First-principles data

trigonal Mn2MgTe3 (P-3m1), lattice parameters set to CdMn2Te3 values by RPBE => net moment 0.00 μB per atom
CsSe2O6 (Fd-3m) by r²SCAN+D4 => density of states within about 0.4 eV of the Fermi level 0.065 states/eV per atom
orthorhombic Al2Ga3N5 (Imm2) by PBE+D3+SOC => mean electron mass 0.23 electron masses
orthorhombic C (Cmcm) by r2SCAN meta-GGA => energy relative to the diamond structure 260.9 meV/atom
monoclinic NbTi2N3 (C2/m), C2/m configuration, 44% heteroatomic pairs by r2SCAN meta-GGA => volume 9.9 Å³ per atom
hexagonal PdVSi (P-62m) by DFT (PBE) (remark: not the ground state) => net moment 0.41 μB per atom
tetragonal TiBaO3 (P4mm), +1.6% strain along the [001] axis, no transverse cell relaxation by HSE06 hybrid DFT => theoretical band gap 3.23 eV [experiment: unstrained TiBaO3 (P4mm): band gap = 3.1 eV (single crystal)]
monoclinic Al4ScYN6 (Cm), lattice parameters set to YScGa4N6 values by r2SCAN meta-GGA => mean distance to the nearest neighbour 1.977 Å, mean distance from the Al site to its 4 nearest neighbours 1.936 Å
FeOCl (P2/c), -0.5% uniaxial strain along [100] by LDA+U => largest spin moment on one atom 4.008 μB
trigonal Nb2HfN3 (P-3m1), lattice parameters set to TiNb2N3 values by DFT (PBE) => theoretical band gap 0.00 eV
h-BN (P63/mmc), -1% uniaxial strain along [11-20] by GFN1-xTB (tight binding) => mean electron mass 0.71 electron masses
HfZrS4 (P2/m), -1% biaxial strain in the (100) plane by GW (G0W0@PBE) => theoretical band gap 1.47 eV
orthorhombic Mo2C (Pbcn), +1% (001) biaxial strain by MACE-MPA-0 (machine-learned potential) => energy relative to the unstrained cell 3.544 meV/atom, mean in-plane stress, positive in tension 4.551 GPa
L12 Ni3Fe by SevenNet-0 (machine-learned potential) => lowest optical phonon at the zone centre (negative if imaginary) 193.1 cm⁻¹
trigonal PbSi5 (P3m1) by DFT (PBEsol) => bulk modulus 71 GPa
monoclinic Ge9SnSi2 (Cm), +3% uniaxial strain parallel to [010] by DFT (PBEsol) => energy relative to the unstrained cell 7.515 meV/atom, uniaxial stress, positive in tension 3.415 GPa